Computed values

amorphous SiO2 (4.1 OH/nm²), etch step (*O)Si(OH)3 + H2O(g) → *OH + Si(OH)4(g) (H2O breaking the last Si-O back bond; once the site has reacted with 1 H2O), at a site where one Si atom starts bonded to O at 1.61, O at 1.62, O at 1.63, O at 1.64 Å, 1.45 nm² cell by ωB97M-V//r2SCAN+rVV10 (remark: not checked against measurements; one patch of a glass that a learned potential made; one site of one small amorphous model; the surface is metastable, as it has a lower form) => initial-state adsorption energy E_ads (negative values indicate binding) -0.70 eV, reaction energy ΔE = E(separated products) − E(separated reactants) 0.84 eV, lowest reaction energy found among the sites, separated reactants to separated products 0.71 eV, energy of reaction from the isolated reactants to the adsorbed products, without desorption -0.39 eV, desorption energy of the product molecule 1.22 eV
β-Si3N4(10-10) functionalized with 4.5 NH2 and 4.5 NH per square nanometer, reaction NH2* + aniline → NHPh* + NH3 (surface group's replacement), 1.32 nm² cell by HSE06-D3(BJ)//r2SCAN+rVV10 (remark: not checked against measurements) => initial-state adsorption energy ΔE_ads (negative if energetically favourable) -0.96 eV, reaction energy after byproduct desorption, relative to the separated reactants -0.14 eV, reaction energy ΔE at the best site sampled, with reactants and products at infinite separation -0.43 eV, E(adsorbed products before desorption) − E(separated reactants) -0.52 eV, desorption energy of the gaseous byproduct 0.38 eV
Cl-passivated Si(001)-(2×1) with −1.5% biaxial in-plane strain, reaction H2(g) + Cl* → H* + HCl(g) (exchange with a surface group; the two bonds swap partners) at a surface Si atom, 2.29 nm² cell by ωB97M-V//r2SCAN+rVV10 with a CCSD(T) cluster correction (remark: not checked against measurements) => binding energy before reaction (negative if bound) -0.04 eV, net reaction energy including product desorption, from separated reactants to separated products 0.69 eV, energy of reaction from isolated reactants to adsorbed products, before any product desorbs 0.54 eV, desorption energy E_des (gaseous product) 0.14 eV
F-covered Si0.5Ge0.5(100) surface (2×1, 1 F on each dimer atom), etch step (*Si)2SiF2 + HF(g) → (*Si)SiF3 + *SiH (HF breaking the Si-Si back bond; once the site has reacted with 1 F2), at the Si that starts bonded to F at 1.59, F at 1.59, Si at 2.33 and Si at 2.34 Å, whose 2.34 Å bond breaks, 1.22 nm² cell by RPBE//r2SCAN+rVV10 (remark: not checked against measurements; one random arrangement of the alloy) => binding energy of the reactant to the surface (negative if bound) -0.02 eV, ΔE_rxn from isolated reactants to product -0.77 eV
amorphous-phase Al2O3, θ(F) = 7.2 nm⁻², ligand transfer F* + Hhfac → hfac* + HF, which hands hfac to a top Al atom (originally bonded to 2 O and 2 F), 1.11 nm² cell by HSE06-D3(BJ)//r2SCAN+rVV10 (remark: not checked against measurements; one patch of a glass that a learned potential made; the surface is metastable, as it has a lower form) => initial-state adsorption energy E_ads (negative values indicate binding) -1.26 eV, reaction energy ΔE = E(separated products) − E(separated reactants) -0.30 eV, energy of reaction from the isolated reactants to the adsorbed products, without desorption -0.53 eV, desorption energy of the product molecule 0.23 eV, reaction energy from the separated reactants to the separated products, in the surface's lowest form found -0.55 eV
AlN(10-10) with NH2 on every surface Al and H on every surface N, one per atom, reaction N-H* + AlMe3 → N-AlMe2* + CH4 (first ligand exchange), 0.93 nm² cell by rev-vdW-DF2//r2SCAN+rVV10 (remark: not checked against measurements) => binding energy before reaction (negative if bound) -1.24 eV, overall reaction energy at the best site found, separated reactants to separated products -2.35 eV
clean Ge(001)-2×1, reaction AsH3(g) → AsH2* + H* (dissociative adsorption) at the two atoms of one dimer (bare Ge and bare Ge), 2.56 nm² cell by HSE06-D3(BJ)//r2SCAN+rVV10 (remark: not checked against measurements) => binding energy before reaction (negative if bound) -0.97 eV, energy of reaction, from isolated reactants to product -1.83 eV
pristine GaAs(110), etch step HF(g) → F (on 1 Ga) + H (on 1 As) (HF splitting its H-F bond, starting over Ga and As), 1.35 nm² cell by RPBE//r2SCAN+rVV10 (remark: not checked against measurements) => binding energy of the reactant to the surface (negative if bound) -0.22 eV, ΔE_rxn from isolated reactants to product -0.31 eV, energy of the same dissociation (from the separated reactants to its lowest product found, which may be bonded otherwise than in the equation) -0.51 eV
pristine (110) facet of InP, reaction SiH4(g) → SiH3* + H* (dissociative adsorption; SiH3 goes to the P atom and H to the In atom) at two top atoms that surface each other across a trough (bare In and bare P), 1.47 nm² cell by HSE06-D3(BJ)//r2SCAN+rVV10 (remark: not checked against measurements) => initial-state adsorption energy ΔE_ads (negative if energetically favourable) -0.45 eV, reaction energy ΔE_r with respect to the isolated reactants -0.48 eV
amorphous HfO2 (6.7 OH/nm²), etch step HBr(g) → Br (held as an anion, near the surface but with no covalent bond to it) + H (on 1 O) (HBr splitting its H-Br bond, starting over Hf and O), 1.19 nm² cell by rev-vdW-DF2//r2SCAN+rVV10 (remark: not checked against measurements; one patch of a glass that a learned potential made) => initial-state adsorption energy E_ads (negative values indicate binding) -0.35 eV, reaction energy referenced to the separated reactants -1.15 eV
hydrogen-covered Si0.25Ge0.75 (001) surface with 2×1 periodicity, apart from the reaction site, reaction Ge2H6(g) → GeH3* + GeH3* (dissociative adsorption) at the two atoms of one dimer (bare Si and bare Si), 2.51 nm² cell by HSE06-D3(BJ)//r2SCAN+rVV10 (remark: not checked against measurements; one random arrangement of the alloy) => binding energy before reaction (negative if bound) -0.72 eV, reaction energy relative to the separated reactants, product at the best site found -2.83 eV
otherwise H-covered 4H-SiC(000-1) with bilayer steps, reaction Al(CH3)3(g) → Al(CH3)2* + CH3* (dissociative adsorption; Al(CH3)2 goes to the C atom and CH3 to the Si atom) at an atom of a step's edge and a top atom bonded to it (bare Si and bare C), 2.62 nm² cell by rev-vdW-DF2//r2SCAN+rVV10 (remark: not checked against measurements) => binding energy before reaction (negative if bound) -1.54 eV, energy of reaction, from isolated reactants to product -3.08 eV
bare Cu(111) surface, reaction EtSH → SEt* + H* (dissociative adsorption), 0.88 nm² cell by RPBE//r2SCAN+rVV10 (remark: not checked against measurements) => binding energy before reaction (negative if bound) 0.06 eV, energy of reaction, from isolated reactants to product -0.21 eV, reaction energy relative to the separated reactants, product at the best site found -0.33 eV